First-principles data

With r2SCAN, we obtain for indium gallium antimonide (InGa₃Sb₄) in No. 215 a bulk modulus of 50 GPa.